Simulation summary

## ZnCuHf (10-10) [P-62m, No. 189], 17.5 Å thick
r²SCAN+SOC results
density of states within about 0.2 eV of the Fermi energy: 0.674 states/eV per atom

## ZrSc4Mg [P4/mmm, No. 123], scandium-site niobium (next to 8 Sc and 4 Zr), 1/16 substitution
HSE06 results
substitution energy E_sub: 0.2 eV